Computed values

Formula	Symmetry	Case	Method	Unpaired electrons (charge +1)	Unpaired electrons (charge 0)	Unpaired electrons (charge -1)
ilmenite magnesium titanate	-	Li_Mg	r2SCAN with HSE06 band edges	0.00	1	0.00
Ba₂O₆TiZr	Fm3̄m	K_Ba	r2SCAN with HSE06 band edges	0.00	1	0.00